Simulation summary

PBEsol gives WC-type tantalum nitride a density of electronic states g(E) within roughly 0.4 eV on either side of the Fermi level of 0.064 states/eV per atom and a highest Gamma-point phonon wavenumber of the calculated cell of 589.0 cm⁻¹. HSE06 gives Li2SiSe3 (Imm2) (on the lattice of Li2GeSe3) a ⟨dNN⟩ of 2.354 Å and a ⟨d⟩ from the Si site to its 4 NNs of 2.328 Å. PET-OMAD-S (machine-learned potential) predicts that PtAg3 (Pm-3m) (+1% biaxial strain in the (111) plane) has an elastic strain energy of 2.175 meV atom⁻¹ and an average in-plane stress (tensile positive) of 2.097 GPa. rVV10 gives SnSe (Fmm2) (at 3 GPa) a density of electronic states g(E) within roughly 0.2 eV on either side of the Fermi level of 0.175 states/eV per atom and an average Fermi velocity of 4.907 10⁵ m/s. LDA predicts that the mercury zinc selenide Hg₂ZnSe₃ (P3m1, No. 156) (at a pressure of 4 GPa) has an atomic volume of 24 Å3/atom. HSE06 predicts that Mg₃Ti₂Ru intermetallic (P4/mmm, No. 123) has a density of electronic states g(E) within roughly 0.2 eV on either side of the Fermi level of 0.820 states/eV per atom. HSE06 gives Ti2TaNbN4 (P3m1) a calculated energy band gap of 0.0 eV. PBEsol predicts that the zirconium nickel boride ZrNi₂B₂ (I4/mmm, No. 139) has a lowest zone-centre optic mode frequency (negative when imaginary) of 189.8 cm⁻¹, an e-ph resistivity at 300 K (I ∥ ab) of 20.44 μΩ cm, a phonon-limited resistivity along the c axis at 300 K of 8.695 μΩ cm, an e-ph coupling constant of 0.331 and an electron mean free path at 300 K of 8.026 nm.